Computed values

Task: estimate the PBEsol result for Sn substituting for Ga (site 1 of 2) in In3GaO6 (R-3) (1 in 4) (remark: doubtful).
Answer: substitution energy 1.22 eV

Task: estimate the HSE06 result for As_{S} (site 3 of 3) in SrAg2GeS3Se (#1) (1 in 12).
Answer: calculated widest gap near the Fermi level 1.083 eV and calculated gap between filled and empty levels 0.000 eV

Q: What does r2SCAN+rVV10 give for the (010) surface plane of osmium ditelluride (OsTe2) (#58) (16.0 Å film) (remark: doubtful: the gap is so narrow that the bands may be crossed or inverted)?
A: The calculated band gap is 0.03 eV.

Q: What does r2SCAN give for the (10-10) surface plane of TaIrCo (#194) (7.3 Å film)?
A: The work function is 3.68 eV.

Task: estimate the SOGGA result for the (100) surface plane of RbMgAgTe2 (#119) (13.4 Å film).
Answer: ionization potential 4.27 eV

Task: estimate the r2SCAN+SOC result for the (100) surface plane of BaAg2Sn2 (#139) (4.8 Å film).
Answer: density of states within about 0.2 eV of the Fermi level 0.804 states/eV per atom

Q: What does PBEsol give for CrMn2Al (#123)?
A: The calculated band gap is 0.00 eV.

Task: estimate the PET-MAD-S 1.6 (machine-learned potential) result for AgSn4 (P4/nbm).
Answer: volume 25.7 Å³ per atom

Q: What does r2SCAN+rVV10 give for a 2D sheet of ordered NiSe1.5S0.5 (#12) (1 layer) (remark: doubtful: it includes the strain energy of another functional's geometry)?
A: The energy of formation is -0.26 eV per atom.

Task: estimate the r2SCAN result for the (100) surface plane of La2Al2Ge (#63) (4.1 Å film) (remark: doubtful: the cells may differ in a second way, such as a distortion that only some of them made, so their differences needn't come from the stated change).
Answer: work function 3.06 eV

Task: estimate the LDA result for neutral Nb_{Ta} in ordered Ta0.5Nb1.5C (#31) (24-atom cell).
Answer: density of states within about 0.4 eV of the Fermi level 0.452 states/eV per atom

Task: estimate the SOGGA result for neutral O_{i} in Ba3FeSn2O9 (#164) (30-atom cell).
Answer: density of states within about 0.4 eV of the Fermi level 0.100 states/eV per atom, spin polarisation near the Fermi level 2.73 %, net spin moment of the cell 7.999 μB and largest spin moment on one atom 3.135 μB

Task: estimate the r2SCAN result for NbVO4 (Pmc21).
Answer: net moment 0.33 μB per atom

Task: estimate the r2SCAN result for Se_{Li} in layered lithium niobite (1 in 8).
Answer: mean distance from the doped site to its 6 nearest neighbours 2.600 Å and change in volume per atom 19.13 %

Task: estimate the AK13 result for Cl_{Se} in K2PdSe2 (#12) (1 in 14).
Answer: calculated widest gap near the Fermi level 1.184 eV and calculated gap between filled and empty levels 0.000 eV

Q: What does HSE06 give for In3GaP2Sb2 (#38) (remark: doubtful: the gap is so narrow that the bands may be inverted)?
A: The hole mass (harmonic mean over directions) is 0.079 m_e.

Task: estimate the r2SCAN result for a neutral Ga-on-Ba antisite in BaAu3Ga2 (P6/mmm) (36-atom cell, from the pure elements).
Answer: defect formation energy 2.53 eV

Task: estimate the PBE0 result for Nb2Ir2GaSb (#122).
Answer: shear modulus (Hill average) 86.50 GPa, Young's modulus (Hill average) 226.9 GPa, elastic constant C11 300.0 GPa, elastic constant C12 152.5 GPa, elastic constant C13 151.9 GPa and elastic constant C33 295.7 GPa

Q: What does r2SCAN give for neutral Y_{In} (9-fold site) in Y3PdIn5 (#157) (27-atom cell, from the pure elements)?
A: The defect formation energy is 2.79 eV.

Q: What does r2SCAN give for Y2ScGaN4 (#12)?
A: The shortest distance between two atoms is 2.207 Å.

Q: What does PBEsol give for Bi substituting for Hg (site 2 of 2) in Hg2Zn4S3Se3 (P3m1) (1 in 8)?
A: The substitution energy is 1.20 eV.

Task: estimate the LDA result for the (110) surface plane of BaMg (#123) (12.2 Å film).
Answer: work function 1.70 eV

Q: What does PBEsol give for Ti_{V} in Cs2AgVS4 (#70) (1 in 4)?
A: The lattice constant a is 5.756 Å, the lattice constant b is 13.88 Å, the lattice constant c is 24.16 Å, the mean distance from the doped site to its 4 nearest neighbours is 2.261 Å and the change in volume per atom is 0.899 %.

Q: What does BEEF-vdW give for Y3Zn4Al7 (#12)?
A: The density of states within about 0.4 eV of the Fermi level is 0.369 states/eV per atom.